Calculated properties

r2SCAN meta-GGA run on Cu2BS3 (#9) finished: real part of the dielectric function at 633 nm = 2.4, imaginary permittivity ε″ at 633 nm = 1.1
r2SCAN meta-GGA run on Al2Ga7 (#162) finished: real part of the dielectric function at 633 nm = -63, imaginary permittivity ε″ at 633 nm = 15
r2SCAN meta-GGA run on AlIr2La2 (#71) finished: real part of the dielectric function at 633 nm = 3.3, imaginary permittivity ε″ at 633 nm = 14
r2SCAN meta-GGA run on Cu2Pt6B (#225) finished: real part of the dielectric function at 633 nm = -14, imaginary permittivity ε″ at 633 nm = 19
r2SCAN meta-GGA run on AuPtBaAs2 (#129) finished: real part of the dielectric function at 633 nm = 1.4, imaginary permittivity ε″ at 633 nm = 10
r2SCAN meta-GGA run on Cu3Te2 (#99) finished: real part of the dielectric function at 633 nm = 7.4, imaginary permittivity ε″ at 633 nm = 2.1
r2SCAN meta-GGA run on MnNbZr (#107) finished: real part of the dielectric function at 633 nm = -6.1, imaginary permittivity ε″ at 633 nm = 26
r2SCAN meta-GGA run on PdIr3Ti4 (#51) finished: real part of the dielectric function at 633 nm = 1.9, imaginary permittivity ε″ at 633 nm = 23
r2SCAN+U run on V4Cu3O12 (#204) finished: real part of the dielectric function at 633 nm = 11, imaginary permittivity ε″ at 633 nm = 7.4
r2SCAN meta-GGA run on AlMgCa (#74) finished: real part of the dielectric function at 633 nm = -12, imaginary permittivity ε″ at 633 nm = 15
r2SCAN meta-GGA run on PdNiNb (#59) finished: real part of the dielectric function at 633 nm = 7.8, imaginary permittivity ε″ at 633 nm = 28
r2SCAN meta-GGA run on CrSc6Sb2 (#189) finished: real part of the dielectric function at 633 nm = 4.7, imaginary permittivity ε″ at 633 nm = 14
r2SCAN meta-GGA run on InZn4Ag3La2 (#115) finished: real part of the dielectric function at 633 nm = -6.8, imaginary permittivity ε″ at 633 nm = 14
r2SCAN meta-GGA run on Pd7Ba3B2 (#166) finished: real part of the dielectric function at 633 nm = 3.7, imaginary permittivity ε″ at 633 nm = 15
r2SCAN+rVV10 run on Sr2Bi4Sb (Fmmm) finished: real part of the dielectric function at 633 nm = -17, imaginary permittivity ε″ at 633 nm = 8.1
r2SCAN meta-GGA run on CuHfSiP (#129) finished: real part of the dielectric function at 633 nm = 8.6, imaginary permittivity ε″ at 633 nm = 17
r2SCAN meta-GGA run on Tl4Au3Rb (#123) finished: real part of the dielectric function at 633 nm = -2.2, imaginary permittivity ε″ at 633 nm = 17
r2SCAN meta-GGA run on HfMoAl (Amm2) finished: real part of the dielectric function at 633 nm = -2.2, imaginary permittivity ε″ at 633 nm = 28
r2SCAN meta-GGA run on Pt3SrAs (#107) finished: real part of the dielectric function at 633 nm = -1.2, imaginary permittivity ε″ at 633 nm = 17
r2SCAN meta-GGA run on Mn3GeC (#140) finished: real part of the dielectric function at 633 nm = 1.2, imaginary permittivity ε″ at 633 nm = 22
r2SCAN+rVV10 run on TiZr2Te6 (#12) finished: real part of the dielectric function at 633 nm = 1.5, imaginary permittivity ε″ at 633 nm = 7.2
r2SCAN meta-GGA run on WV4Nb (#216) finished: real part of the dielectric function at 633 nm = 8.3, imaginary permittivity ε″ at 633 nm = 44
r2SCAN meta-GGA run on AlHf4As (#97) finished: real part of the dielectric function at 633 nm = 6.2, imaginary permittivity ε″ at 633 nm = 18
r2SCAN meta-GGA run on Ag4Zn15Al (P4/mmm) finished: real part of the dielectric function at 633 nm = -31, imaginary permittivity ε″ at 633 nm = 14